DFT results

[HSE06 + SOC] junction between In0.25Ga0.75As0.75Sb0.25 and Al0.625Ga0.375As0.4375Sb0.5625, coherently strained to (001)-oriented InP: electron barrier from In0.25Ga0.75As0.75Sb0.25 into Al0.625Ga0.375As0.4375Sb0.5625 = 0.844 eV, hole barrier from In0.25Ga0.75As0.75Sb0.25 into Al0.625Ga0.375As0.4375Sb0.5625 = 0.109 eV, calculated bandgap of In0.25Ga0.75As0.75Sb0.25 = 0.534 eV, calculated bandgap of Al0.625Ga0.375As0.4375Sb0.5625 = 1.49 eV
[r2SCAN+rVV10] Cr(110) on Ta-ended Ta2AlC(0001) (211 MAX structure): work of interfacial separation per unit area = 4.64 J/m^2, work of adhesion (limited to the metal's work of cohesion) = 4.64 J/m^2, separation between the metal and substrate slabs = 2.39 Å
[r2SCAN+rVV10] Au (111) [Fm-3m]/C (110) [Fd-3m], coincidence cell 2: minimum interfacial distance = 2.26 Å
[DFT-r2SCAN] tetragonal ZrAl3: density ρ = 4.15 g/cm3, energy relative to competing phases = -70 meV atom⁻¹, atomization energy per atom = 4.64 eV per atom, D(EF) = 0.24 per eV per atom [lab value: density = 4.1 g/cm³ (tetragonal)]
[r2SCAN+rVV10] CdO (100) [Fm-3m]/SrSi6N8 (100) [Imm2]: interface separation energy = 2.32 J/m^2, minimum interfacial distance = 1.69 Å, interfacial dipole = -2.16 eV
[BEEF-vdW] MgZr3N (space group Pm-3m): ΔHf = -0.7 eV per atom
[r2SCAN+rVV10 with HSE06 band edges] Pnma Ir2Si(001) on F-43m BAs(110) (remark: this method failed a lab check: a barrier's change between two metals on one substrate): electron injection barrier = 1.40 eV, hole injection barrier = 0.350 eV
[r2SCAN+rVV10 with HSE06 band edges] GaP (111)B [F-43m] on AlP (111)A [F-43m], coincidence cell 3: hole barrier from GaP into AlP = 0.689 eV, electron barrier from AlP into GaP = 0.637 eV [lab value: the interface of AlP with GaP (zincblende): valence band offset = 0.55 eV (GaP's edge is the higher)]
[r2SCAN+rVV10] MoSi2 (001) [I4/mmm]/GaF3 (11-20) [R-3c], coincidence cell 2 (remark: this method failed a lab check: work of separation): interface separation energy = 1.39 J/m^2
[r2SCAN+rVV10] In (110) [I4/mmm]/SrO (100) [Fm-3m], coincidence cell 2: minimum interfacial distance = 2.46 Å, interfacial dipole = 2.27 eV
[r2SCAN+rVV10] Al (110) [Fm-3m]/NdScO3 (100) [Pnma] (remark: this method failed a lab check: work of separation): interface separation energy = 1.72 J/m^2
[HSE06 + SOC] junction between SiGe (Ge content 90.625%) and SiGe (Ge content 28.125%), coherently strained to (001)-oriented Si0.75Ge0.25: electron barrier from Si0.09375Ge0.90625 into Si0.71875Ge0.28125 = -0.272 eV, hole barrier from Si0.09375Ge0.90625 into Si0.71875Ge0.28125 = 0.654 eV, calculated bandgap of Si0.09375Ge0.90625 = 0.634 eV, calculated bandgap of Si0.71875Ge0.28125 = 1.02 eV